{"compound": "IrNi7Si8", "space_group": "Cm", "method": "DFT (PBEsol)", "shortest distance from Ir to its first shell of neighbours [Å]": 2.345, "longest distance from Ir to its first shell of neighbours [Å]": 2.757}
{"compound": "monoclinic Ir₂Co₃Ni", "space_group": "C2/m, monoclinic", "method": "DFT (PBEsol)", "shortest distance from Ir to its first shell of neighbours [Å]": 2.492, "longest distance from Ir to its first shell of neighbours [Å]": 2.634}
{"compound": "monoclinic IrCuAl", "space_group": "C2/m, monoclinic", "method": "DFT (r2SCAN)", "shortest distance from Ir to its first shell of neighbours [Å]": 2.506, "longest distance from Ir to its first shell of neighbours [Å]": 3.015}